Calculated properties

Within PET-OMat-S (machine-learned potential), Mn2YSb2 in P-3m1 is found to have a bulk modulus of 49 GPa.
Sn2AuCu2Pd in I4mm was studied in PET-OMat-S (machine-learned potential), where its bulk modulus equals 93 GPa.
zincblende SnGe was studied in PET-OMat-S (machine-learned potential), where its bulk modulus equals 43 GPa.
Within SevenNet-l3i5 (machine-learned potential), HfGe2SiO8 in P2/m is found to have a bulk modulus of 226 GPa.
Within vdW-DF2, Zr3GeO8 in C2/m is found to have a bulk modulus of 170 GPa.
Within SevenNet-l3i5 (machine-learned potential), NbTa2PAs2 in Pm is found to have a bulk modulus of 137 GPa.
Within MACE-MPA-0 (machine-learned potential), NiPtIr2Fe4 in C2/m is found to have a bulk modulus of 192 GPa.
Within DFT-PBE, RbSn2AsBr2 in P-6m2 is found to have a bulk modulus of 27 GPa.